Calculated properties

Compound	Space group	System	Functional	Remark	Specific surface energy [J/m²]
manganese titanate-I	-	(10-17)-oriented surface	r²SCAN+U	-	0.96
CoCaSi2	P2_1/m, monoclinic	(100)-oriented surface, nonmagnetic calculation	r²SCAN	-	1.11
Zr2S	Pnnm, orthorhombic	(010)-oriented surface	r²SCAN	-	1.49
calcium nickel nitride	P4_2/mmc, tetragonal	(001)-oriented surface, nonmagnetic calculation	r²SCAN	-	1.45
zinc-blende beryllium telluride	-	(110)-oriented surface	r²SCAN+rVV10	-	0.59
NbIrSr2O6	C2/m, monoclinic	(31-1)-oriented surface	r²SCAN	-	1.65
CuFe2Ge2	Pmma, orthorhombic	(011)-oriented surface	r²SCAN	-	1.54
AuRuSc2	Fm-3m, cubic	(111)-oriented surface	r²SCAN	-	1.55
CuPtLaGe2	P4/nmm, tetragonal	(100)-oriented surface	r²SCAN	-	1.23
C11H15BF2	P-1, triclinic	(120)-oriented surface	r²SCAN+rVV10	-	0.16
MgRh2Sb	Fm-3m	(221) surface	r²SCAN	-	0.98
WHfO4	P2/c, monoclinic	(22-1)-oriented surface	r²SCAN	perhaps lowered by a distortion	0.81
Ni3Hf4P8	P-4m2, tetragonal	(112)-oriented surface, nonmagnetic calculation	r²SCAN	-	1.39
SrCaMgAs2	Cmc21	(130) surface	r²SCAN+rVV10	-	0.87
LaSnBi	Cmcm	(131) surface	r²SCAN	-	0.73
Zr2Rh5Ga	P4/mmm	(112) surface	r²SCAN	-	2.10
V3Ga2N	P4132	(111) surface	r²SCAN	-	1.97
Ca5Sb3	P63/mcm	(10-10) surface	GGA-PBEsol	-	0.72
boron carbide	Cm, monoclinic	(11-1)-oriented surface	r²SCAN+rVV10	may be polar	3.76
FeCoB	Ima2	(110) surface	r²SCAN	-	2.76
delta-Ni3Sb	-	(110)-oriented surface, nonmagnetic calculation	GGA-PBEsol	-	1.21
Al2Ca3P4	C2/c, monoclinic	(100)-oriented surface	r²SCAN	-	0.77
HgAg2GeTeSe3	P1, triclinic	(011)-oriented surface	r²SCAN	-	0.21
Au3Pd	I4/mmm, tetragonal	(112)-oriented surface	r²SCAN	-	1.06
Co2Sr3O6	R-3c, rhombohedral	(01-12)-oriented surface	r²SCAN	may be polar	0.96
AgAlGeSe4	I-4	(100) surface	r²SCAN	-	0.59
HgLi2GeSe4	I-42m, tetragonal	(112)-oriented surface	r²SCAN	-	0.40
CoFe3	P4/mmm, tetragonal	(103)-oriented surface	r²SCAN	-	2.75
Mo2MgO4	Fd-3m, cubic	(211)-oriented surface	r²SCAN+U	may be polar	1.87
Sc3SiN2	P6_3/mmc, hexagonal	(10-11)-oriented surface	r²SCAN	-	1.63
delta-yttrium(III) sulfide	P2_1/m, monoclinic	(10-2)-oriented surface	r²SCAN+rVV10	-	0.61
Ni5FeP	P4/mmm, tetragonal	(001)-oriented surface	r²SCAN	-	2.03